Calculated properties

Cs2TeBrF6 (space group Fm-3m) by WC → N(E) within ~0.2 eV of E_F 0.403 states/eV per atom
L10 PdHg, (001)-plane biaxial strain: +4.5%, cell clamped out of plane by AM05 → calculated VBM–CBM gap 0.0 eV
ordered GeS0.25Se0.75 (space group Pm), -1% axial strain in the [001] direction by rev-vdW-DF2 (remark: doubtful) → m_h* (harmonic average over directions) 0.439 mₑ
TaSiC2 (space group P3m1) by MACE-MPA-0 (machine-learned potential) → formation energy per atom -0.1 eV atom⁻¹